DFT results

Task: estimate the scalar-relativistic r2SCAN result for a free pair of neutral titanium and zinc atoms (μ < 0 if Zn is δ−, lowest-energy electronic solution found).
Answer: electric dipole moment at an internuclear distance of 0.2 Å 1.37 D, electric dipole moment at an internuclear distance of 0.25 Å -0.73 D, electric dipole moment at an internuclear distance of 0.3 Å -0.93 D, electric dipole moment at an internuclear distance of 0.35 Å -1.62 D, electric dipole moment at an internuclear distance of 0.4 Å -3.32 D and electric dipole moment at an internuclear distance of 0.45 Å -3.57 D

Q: What does scalar-relativistic r2SCAN give for a free pair of neutral zirconium and technetium atoms (μ < 0 if Tc is δ−, lowest-energy electronic solution found)?
A: The electric dipole moment at an internuclear distance of 0.7 Å is -2.58 D, the electric dipole moment at an internuclear distance of 0.8 Å is -1.28 D, the electric dipole moment at an internuclear distance of 0.9 Å is -1.19 D, the electric dipole moment at an internuclear distance of 1 Å is -1.74 D, the electric dipole moment at an internuclear distance of 1.1 Å is -2.21 D and the electric dipole moment at an internuclear distance of 1.2 Å is -2.40 D.

Task: estimate the PBE0-D3(BJ) result for gaseous GaMe2(dmae) (dmae: 2-dimethylaminoethoxo).
Answer: permanent dipole moment 4.63 D, highest occupied molecular orbital (HOMO) energy -6.31 eV, theoretical energy difference between the LUMO and the HOMO 5.91 eV, ZPE 569.9 kJ/mol, S°(298 K) 467 J/(mol K) and wavenumber of the strongest IR-active mode in the harmonic approximation 1159 cm-1

Q: What does scalar-relativistic r2SCAN give for a free pair of neutral zinc and tungsten atoms (μ < 0 if W is δ−, lowest-energy electronic solution found)?
A: The electric dipole moment at an internuclear distance of 1.4 Å is 2.46 D, the electric dipole moment at an internuclear distance of 1.5 Å is 2.20 D, the electric dipole moment at an internuclear distance of 1.6 Å is 1.88 D, the electric dipole moment at an internuclear distance of 1.8 Å is 0.72 D, the electric dipole moment at an internuclear distance of 2 Å is 0.78 D and the electric dipole moment at an internuclear distance of 2.2 Å is 0.72 D.

Task: estimate the scalar-relativistic r2SCAN result for a free pair of neutral strontium and rhodium atoms (μ < 0 if Rh is δ−, lowest-energy electronic solution found).
Answer: electric dipole moment at an internuclear distance of 0.3 Å 3.24 D, electric dipole moment at an internuclear distance of 0.35 Å 4.42 D, electric dipole moment at an internuclear distance of 0.4 Å -1.23 D, electric dipole moment at an internuclear distance of 0.45 Å -0.28 D, electric dipole moment at an internuclear distance of 0.5 Å 1.77 D and electric dipole moment at an internuclear distance of 0.6 Å -1.81 D

Q: What does ωB97M-V without VV10//ωB97X-D3(BJ) give for gaseous NbF2Cl3 (name: trichlorodifluoroniobium)?
A: The permanent dipole moment is 0.01 D.

Task: estimate the PBE0-D3(BJ) result for gaseous Ni(CO)3(N2).
Answer: permanent dipole moment 0.96 D, highest occupied molecular orbital (HOMO) energy -7.37 eV, theoretical energy difference between the LUMO and the HOMO 5.96 eV, ZPE 83.4 kJ/mol, S°(298 K) 413 J/(mol K) and wavenumber of the strongest IR-active mode in the harmonic approximation 2135 cm-1

Q: What does ωB97M-V without VV10//ωB97X-D3(BJ) give for gaseous S(OH)(OiPr) (name: hydroxo(isopropoxo)sulfur)?
A: The permanent dipole moment is 1.14 D.

Q: What does ωB97M-V without VV10//ωB97X-D3(BJ) give for gaseous InH2I (name: dihydridoiodoindium)?
A: The permanent dipole moment is 2.15 D.

Task: estimate the PBE0-D3(BJ) result for gaseous Nb(iPr)F4.
Answer: permanent dipole moment 2.42 D, highest occupied molecular orbital (HOMO) energy -8.11 eV, theoretical energy difference between the LUMO and the HOMO 5.40 eV, ZPE 267.3 kJ/mol, S°(298 K) 438 J/(mol K) and wavenumber of the strongest IR-active mode in the harmonic approximation 678 cm-1

Q: What does ωB97M-V without VV10//ωB97X-D3(BJ) give for gaseous Si(SiH3)F3 (name: trifluoro(silyl)silane)?
A: The permanent dipole moment is 2.17 D.

Task: estimate the scalar-relativistic r2SCAN result for a free pair of neutral copper and xenon atoms (μ < 0 if Xe is δ−, lowest-energy electronic solution found).
Answer: electric dipole moment at an internuclear distance of 1.3 Å 2.65 D, electric dipole moment at an internuclear distance of 1.4 Å 2.75 D, electric dipole moment at an internuclear distance of 1.5 Å 2.85 D, electric dipole moment at an internuclear distance of 1.6 Å 2.95 D, electric dipole moment at an internuclear distance of 1.8 Å 3.12 D and electric dipole moment at an internuclear distance of 2 Å 3.18 D

Q: What does ωB97M-V without VV10//ωB97X-D3(BJ) give for gaseous SiHEt2 (name: diethylhydridosilicon)?
A: The permanent dipole moment is 0.91 D.

Task: estimate the ωB97M-V without VV10//ωB97X-D3(BJ) result for gaseous Pd(PF3) (name: (trifluorophosphine)palladium).
Answer: permanent dipole moment 3.24 D

Task: estimate the ωB97M-V without VV10//ωB97X-D3(BJ) result for gaseous HNCO (name: isocyanic acid).
Answer: permanent dipole moment 2.08 D and rotationally averaged electronic polarisability in the static limit 3.40 Å3

Q: What does scalar-relativistic r2SCAN give for an isolated pair of neutral Na and Ar atoms (lowest electronic state found, positive if the Ar end is positive)?
A: The electric dipole moment at an internuclear distance of 0.9 Å is 2.09 D, the electric dipole moment at an internuclear distance of 1 Å is 2.03 D, the electric dipole moment at an internuclear distance of 1.1 Å is 1.81 D, the electric dipole moment at an internuclear distance of 1.2 Å is 1.78 D, the electric dipole moment at an internuclear distance of 1.3 Å is 1.98 D and the electric dipole moment at an internuclear distance of 1.4 Å is 2.24 D.

Q: What does PBE0-D3(BJ) give for gaseous BH3(NMe3)?
A: The permanent dipole moment is 4.90 D, the highest occupied molecular orbital (HOMO) energy is -7.68 eV, the theoretical energy difference between the LUMO and the HOMO is 7.30 eV, the ZPE is 406.9 kJ/mol, the S°(298 K) is 315 J/(mol K) and the wavenumber of the strongest IR-active mode in the harmonic approximation is 2480 cm-1.

Q: What does ωB97M-V without VV10//ωB97X-D3(BJ) give for gaseous BiCl3 (name: bismuth trichloride)?
A: The permanent dipole moment is 3.83 D.

Task: estimate the scalar-relativistic r2SCAN result for a free pair of neutral silver and iridium atoms (μ < 0 if Ir is δ−, lowest-energy electronic solution found).
Answer: electric dipole moment at an internuclear distance of 1.5 Å 0.36 D, electric dipole moment at an internuclear distance of 1.6 Å -0.07 D, electric dipole moment at an internuclear distance of 1.8 Å -0.84 D, electric dipole moment at an internuclear distance of 2 Å -0.94 D, electric dipole moment at an internuclear distance of 2.2 Å -1.27 D and electric dipole moment at an internuclear distance of 2.4 Å -1.56 D

Task: estimate the scalar-relativistic r2SCAN result for a free pair of neutral barium and osmium atoms (μ < 0 if Os is δ−, lowest-energy electronic solution found).
Answer: electric dipole moment at an internuclear distance of 0.9 Å 3.06 D, electric dipole moment at an internuclear distance of 1 Å -0.72 D, electric dipole moment at an internuclear distance of 1.1 Å -0.96 D, electric dipole moment at an internuclear distance of 1.2 Å -0.78 D, electric dipole moment at an internuclear distance of 1.3 Å -0.64 D and electric dipole moment at an internuclear distance of 1.4 Å -0.65 D

Q: What does scalar-relativistic r2SCAN give for a free pair of neutral silicon and xenon atoms (μ < 0 if Xe is δ−, lowest-energy electronic solution found)?
A: The electric dipole moment at an internuclear distance of 0.6 Å is 1.12 D, the electric dipole moment at an internuclear distance of 0.7 Å is 3.51 D, the electric dipole moment at an internuclear distance of 0.8 Å is 4.47 D, the electric dipole moment at an internuclear distance of 0.9 Å is 4.19 D, the electric dipole moment at an internuclear distance of 1 Å is 4.11 D and the electric dipole moment at an internuclear distance of 1.1 Å is 3.78 D.

Task: estimate the ωB97M-V without VV10//ωB97X-D3(BJ) result for gaseous H2S2 (name: disulfane).
Answer: permanent dipole moment 1.10 D